Calculated properties

4H-SiC (P63mc, no. 186), substitutional Fe impurity at the Si site, 4H structure, defect on Si_h with net charge +2 and 2 unpaired electrons, carrier scattering not included, 1e20 defects per cm³ / HSE06 (partly with r2SCAN force constants) + T-matrix and Boltzmann transport (remark: the same calculation in r2SCAN missed its lab check on dopants that give free carriers; the defect's scattering is probably a little low; leaves out scattering by the defect's spin or reorientation; from a small supercell, whose images affect the defect strongly) / mean phonon-defect scattering rate (2 THz): 0.26 ns⁻¹ / mean phonon-defect scattering rate (3 THz): 1.5 ns⁻¹ / mean phonon-defect scattering rate (4 THz): 6.0 ns⁻¹ / mean phonon-defect scattering rate (6 THz): 180 ns⁻¹ / mean phonon-defect scattering rate (8 THz): 110 ns⁻¹ / mean phonon-defect scattering rate (12 THz): 100 ns⁻¹